First-principles data

1. non-crystalline In–Ga–Zn oxide with [In]:[Ga]:[Zn] = 2:3:1, O atom (bonded to 1 In, 2 Ga and 1 Zn; 2.59 Å from the defect) at interstitial H (charge +1; as a hydroxyl; nearest metals Zn at 2.3 Å, Zn at 2.4 Å, Ga at 2.4 Å, Ga at 2.5 Å and In at 3.0 Å): DFT-r2SCAN (remark: not checked against measurements; a learned potential made the glass; without the cell's charged background, about 0.2 eV higher per unit of positive charge; with the core hole its sign may differ) initial-state O 1s binding-energy shift (relative to its element's mean in the defect-free film) 0.39 eV, initial-state O 1s binding-energy shift (relative to the same atom without the defect) 0.06 eV